When hexagonal Al1 B5 N6 (P6̄2m, no. 189) (uniaxial strain ε = -1.5% along [11̄00]) is calculated with r²SCAN+D3(BJ), the length of lattice vector a is 4.468 Å, the c-axis length is 6.440 Å, the density is 2.437 g cm⁻³, the nearest-neighbor distance averaged over all atoms is 1.471 Å, the shortest B–neighbor distance in the first coordination shell is 1.397 Å and the distance from boron to the furthest atom in its first coordination sphere is 1.509 Å.